Calculated properties

thermal ALD of Ni2Si on Ni-terminated δ-Ni2Si(100) (axes b < a < c) from Ni(tmeda)Cl2, then Si2H6, doses: 10 Pa for 2 s then 100 Pa for 10 s, with 5 s purges, tmeda: tetramethylethylenediamine by a mean-field microkinetic model on optB88-vdW//rev-vdW-DF2 (worse than guessing on published processes) (remark: this model missed its lab check; growth from the precursor alone may be false; the model has no sink for the precursor's carbon, so any that stays limits growth; some by-products' volatility is assumed; saturation is unsure, as dense layers rebuild the surface; self-limited growth, off the film's composition; the amount may depend on the film's assumed reach) → net Ni growth per cycle (100 °C) 21 atoms/nm², net Si growth per cycle (100 °C) 42 atoms/nm², net Ni growth per cycle (200 °C) 27 atoms/nm², net Si growth per cycle (200 °C) 54 atoms/nm²
thermal ALD of NiSi on Ni/Si-terminated NiSi(111) from Ni(acac)2, then SiH3N(CH3)2, doses: 10 Pa for 2 s then 100 Pa for 10 s, with 5 s purges, acac: acetylacetonate by a mean-field microkinetic model on r²SCAN+rVV10//rev-vdW-DF2 (worse than guessing on published processes) (remark: this model missed its lab check; growth from the precursor alone may be false; the model has no sink for the precursor's carbon, so any that stays limits growth; saturation is unsure, as dense layers rebuild the surface; no growth of NiSi, with solid SiC favoured; that may be false, as this functional puts deposition too far uphill) → net Ni growth per cycle (400 °C) 0.00 atoms/nm², net Si growth per cycle (400 °C) 0.00 atoms/nm²
thermal ALD of NiSi2 on Si-terminated NiSi2(111) from Ni(CH2CHCH2)Cp, then SiH4, then H2, doses: 10 Pa for 2 s then 100 Pa for 10 s then 100 Pa for 10 s, with 5 s purges by a mean-field microkinetic model on optB88-vdW//rev-vdW-DF2 (worse than guessing on published processes) (remark: this model missed its lab check; growth from the precursor alone may be false; the model has no sink for the precursor's carbon, so any that stays limits growth; self-limited growth, off the film's composition, with solid C favoured) → net Ni growth per cycle (300 °C) 2.2 atoms/nm², net Si growth per cycle (300 °C) 1.1 atoms/nm²